Computed values

A surface Ga atom (bonded to 4 O, and to O of the adsorbate; 1.1 Å below the adsorbate-free surface's top heavy atom) beside the adsorbed product of the step O-WF5* + H2O → O-WF4(OH)* + HF (earlier: WF6 binds at O-H and loses F as HF) on amorphous InGaZnO4 with 6.9 OH per nm² (coverage 0.86 per nm²) was studied in PBEsol ΔSCF on r²SCAN+rVV10 geometries (remark: its lab check passed, but had no case like this; one small patch, and a learned potential made the glass; the surface is metastable, as it has a lower form; its calibration, in a metal, may not carry over; the product may have lower forms), where its core-level Ga 2p3/2 binding energy (from the vacuum level of the adsorbate-free surface, calibrated to one measured line) equals 1122.09 eV.